crystal, space group, method, remark, formation energy per atom [eV per atom]
Ta₂AgNaN₄, P1, HSE06, -, -0.73
HfAgCuAl, F-43m, PBEsol, -, -0.21
CdAl4Sb4Se, R3m, PBEsol, -, -0.21
AgMo, Pm3̄m, mBEEF, -, 1.04
Ni₂IrV₂Si₄, P3m1, SCAN, -, -0.31
ZrAl₂PbO₆, R32, r2SCAN+rVV10, -, -2.86
AuCu2Li, I-4m2, RPA@r2SCAN, -, -0.19
GaCo₄Ni₃, P4/mmm, mBEEF, doubtful: it includes the strain energy of another functional's geometry, -0.11
Sr3MoS6, C2/m, HSE06, -, -1.29
YCo2As2, I4/mmm, WC, -, -0.76
NiCs₂H₄, I4/mmm, OFR2, doubtful: it includes the strain energy of another functional's geometry, -0.23
Nb₅Ti₄, P3̄m1, HSE06, -, 0.11
Cu₃LaO₄, Pm3̄n, SevenNet-0 (machine-learned potential), -, -1.44
MgSrSi, Pnma, vdW-DF-cx, -, -0.51
SnGeSeTe, R3m, optB86b-vdW, doubtful: it includes the strain energy of another functional's geometry, -0.26
Y6Rh2Al5ZnGe4, Amm2, PBEsol, -, -0.91